Computed values

| crystal | space group | system | theory | remark | result |
|---|---|---|---|---|---|
| Ba2IrO6 | #225 | (110) biaxial strain, ε = +3% | PET-OMat-S (machine-learned potential) | - | ΔE vs. the undeformed cell 6.459 meV per atom; average in-plane stress (tensile positive) 2.118 GPa |
| Ta7Mo | #123 | (001) in-plane biaxial strain of +2%, no out-of-plane cell relaxation | EAM (force field) | - | ΔE vs. the undeformed cell 18.30 meV per atom; average in-plane stress (tensile positive) 8.004 GPa |
| AgGaSe2O8 | C2/m | +1.2% uniaxial strain along [001] | MACE-MPA-0 (machine-learned potential) | - | ΔE vs. the undeformed cell 0.246 meV per atom; uniaxial stress (tension positive) 0.427 GPa |
| PdHF6 | #12 | (001) biaxial strain, ε = -0.75% | rev-vdW-DF2 | - | ΔE vs. the undeformed cell 0.723 meV per atom; average in-plane stress (tensile positive) -0.315 GPa |
| cubic V4GaS8 | - | (001) biaxial strain, ε = -0.75% | PET-OMAD-S (machine-learned potential) | - | ΔE vs. the undeformed cell 0.751 meV per atom; average in-plane stress (tensile positive) -1.020 GPa |
| Fe7Ni2 | #164 | (0001) biaxial strain, ε = +2.4% | MEAM (force field) | - | ΔE vs. the undeformed cell 14.40 meV per atom; average in-plane stress (tensile positive) 7.907 GPa |
| dolomite (CaMgC2O6) | - | +1.6% uniaxial deformation along [11-20] | rev-vdW-DF2 | - | ΔE vs. the undeformed cell 1.114 meV per atom; uniaxial stress (tension positive) 2.273 GPa |
| ordered Sn0.5Ge0.4375Si0.0625 | #156 | (11-20) biaxial strain, ε = +1.5% | GFN1-xTB (tight binding) | - | ΔE vs. the undeformed cell 3.152 meV per atom; average in-plane stress (tensile positive) 1.302 GPa |
| Co10NiPtAl4 | #44 | -3% uniaxial deformation along [100] | EAM (force field) | - | ΔE vs. the undeformed cell 3.810 meV per atom; uniaxial stress (tension positive) -3.471 GPa |
| ordered Sr0.5Ca0.5Y2O4 | #216 | (001) biaxial strain, ε = -0.8% | PET-MAD-S 1.6 (machine-learned potential) | - | ΔE vs. the undeformed cell 0.924 meV per atom; average in-plane stress (tensile positive) -1.113 GPa |
| PbSnO3 | #12 | (001) biaxial strain, ε = +1.5% | r²SCAN+rVV10 | - | ΔE vs. the undeformed cell 3.920 meV per atom; average in-plane stress (tensile positive) 2.914 GPa |
| Mg2Mo4NiRh5 | #139 | (001) biaxial strain, ε = +1% | r2SCAN | doubtful | ΔE vs. the undeformed cell 2.891 meV per atom |